First-principles data

Crystal  Case  Theory  Remark  ⁶⁷Zn quadrupolar coupling constant C_Q [MHz]
amorphous gallium zinc oxide with an atomic Ga:Zn ratio of 1:2  Zn atom (bonded to 4 O; 3.71 Å from the defect) at interstitial H (charge -1; as H on metal; nearest metals Zn at 1.7 Å, Zn at 1.7 Å, Zn at 2.6 Å, Ga at 2.6 Å and Zn at 3.4 Å)  HSE06 on r2SCAN geometries  such values missed their lab check; a learned potential made the glass; usually not the lowest form at this charge  22.0
amorphous InGaZnO4  Zn atom (bonded to 5 O at 1.96 to 2.44 Å), defect-free, quenched sample 3  HSE06 on r2SCAN geometries  such values missed their lab check; a learned potential made the glass; the sign means little, as η is near 1  -26.7